barium silver niobium oxide (Ba₂AgNb₃O₁₀) (I4̄m2) by r2SCAN → electronic permittivity by r2SCAN 4.73
γ-tungsten trioxide by r2SCAN → electronic permittivity by r2SCAN 5.32; vs measured: electronic permittivity 5 (300 K)
potassium ditungstate (P2₁/c) by r2SCAN → electronic permittivity by r2SCAN 3.80
copper mercury oxide (Cu₂HgO₄) (P1̄) by r2SCAN → electronic permittivity by r2SCAN 9.48
zinc beryllium sulfide (ZnBeS₂) (Pna2₁) by r2SCAN → electronic permittivity by r2SCAN 5.22
sodium aluminum vanadium oxide (Na₃Al₂V₃O₁₂) (Ia3̄d) by r2SCAN → electronic permittivity by r2SCAN 3.51
silver vanadium fluoride (AgVF₆) (C2/m) by r2SCAN → electronic permittivity by r2SCAN 4.20
ZnGa₂SnAs₂P₂ (C2) by r2SCAN → electronic permittivity by r2SCAN 11.02
SiPoO₄ (I4₁/amd) by r2SCAN → electronic permittivity by r2SCAN 4.59
yttrium hafnium fluoride (YHfF₇) (P2₁) by r2SCAN → electronic permittivity by r2SCAN 2.19
Ge₇SiO₁₆ (Fmmm) by r2SCAN → electronic permittivity by r2SCAN 3.90
Bi₂OF₄ (C2/c) by r2SCAN → electronic permittivity by r2SCAN 3.87
Pb₄Mg₂Nb₃SbO₂₀ (Cm) by r2SCAN → electronic permittivity by r2SCAN 5.62
rubidium bismuth oxide (Rb₃BiO₃) (P2₁3) by r2SCAN → electronic permittivity by r2SCAN 3.00
OsIrSiP₇ (P1) by r2SCAN → electronic permittivity by r2SCAN 14.70
SbI₃Br₂Cl₆ (P1̄) by r2SCAN → electronic permittivity by r2SCAN 4.16